Calculated properties

Se2SmTl (space group R-3m), point defect Vac_Se^{0}, selenium chemical potential at its upper limit by r2SCAN -> ΔEf 4.26 eV
La2IrTe (space group R-3m), neutral La vacancy, La-rich by r²SCAN+rVV10 -> ΔEf 4.37 eV
GeH6NiO6 (space group P-1), point defect Vac_O^{0}, oxygen chemical potential at its upper limit by r²SCAN+U -> ΔEf 3.99 eV
Br9Hg3Ir (space group P-3), point defect Vac_Hg^{0}, mercury chemical potential at its upper limit by r²SCAN+rVV10 -> ΔEf 2.30 eV
RuSe4W2 (space group P-1), point defect Vac_W^{0}, tungsten chemical potential at its upper limit by r²SCAN+rVV10 -> ΔEf 2.83 eV
IrNiO6Sr2 (space group Pmn21), point defect Vac_O^{0}, oxygen chemical potential at its upper limit by r²SCAN+U -> ΔEf 1.97 eV
Ir8NaO48Sr15Ta8 (space group R3), point defect Vac_O^{0}, oxygen chemical potential at its upper limit by r2SCAN -> ΔEf 4.40 eV
HfNi2Pt (space group Cmcm), point defect Vac_Ni^{0}, nickel chemical potential at its upper limit by r2SCAN -> ΔEf 1.45 eV
Pt3Ga5 (space group I4/m), neutral Pt vacancy, Pt-rich by r2SCAN -> ΔEf -0.03 eV
S6Sn3Y2 (space group C2/m), point defect Vac_S^{0}, sulfur chemical potential at its upper limit by HSE06+D3 -> ΔEf 3.39 eV
W5ReC6 (space group P-62m), neutral C vacancy, C-rich by r2SCAN -> ΔEf 3.18 eV
BeCl12Zr6 (space group R-3), point defect Vac_Cl^{0}, chlorine chemical potential at its upper limit by r²SCAN+rVV10 -> ΔEf 4.70 eV